compound; space group; system; measured; theory; result
Ga3AlTeSe3; P3m1, no. 156; biaxially strained by +0.5% in the (0001) plane; -; r²SCANh; calculated smallest direct gap 1.405 eV
Be3CdHg3S7; R3m, no. 160; uniaxial [0001] strain of +1%; -; HLE17; calculated smallest direct gap 0.905 eV
Sr2TiSnO6; Fm-3m, no. 225; -; -; HSEsol; calculated smallest direct gap 4.768 eV
HfTiGe2O8; I-4, no. 82; biaxially strained by -0.8% in the (001) plane; -; HSE; "calculated smallest direct gap 4.421 eV; median energy of the optical transitions 9.758 eV"
C4H20Cl6Ir2O6; P-1, no. 2; biaxially strained by +1.6% in the (001) plane; -; rVV10; calculated smallest direct gap 1.935 eV
ScGe2SbTe5; P3m1; +2% biaxial strain in the (0001) plane, other dimensions held; -; evGW0@PBEsol; calculated smallest direct gap 0.779 eV
titanium(IV) oxide (TiO2); Fd-3m, no. 227; -; TiO2 (anatase, I41/amd): smallest direct gap = 3.5 eV; HSE; calculated smallest direct gap 4.867 eV
Sr2SiGeH12; R-3m, no. 166; biaxially strained by +2.4% in the (0001) plane; -; SOGGA; calculated smallest direct gap 1.952 eV
WMo3Se8; P-6m2; -3% biaxial strain in the (0001) plane; -; GW (G0W0@r²SCAN); calculated smallest direct gap 2.141 eV
Sc3Ga2N5; I-4m2, no. 119; biaxially strained by -1.2% in the (001) plane; -; SCAN+rVV10; calculated smallest direct gap 2.300 eV
C6Cl4S4; P21/c, no. 14; -; -; HSE06+D3(BJ); "calculated smallest direct gap 2.029 eV; hole mass (harmonic mean over directions) 2.652 m_e"
C6H6BrN; P21/m; -; -; RS-DDH; calculated smallest direct gap 6.309 eV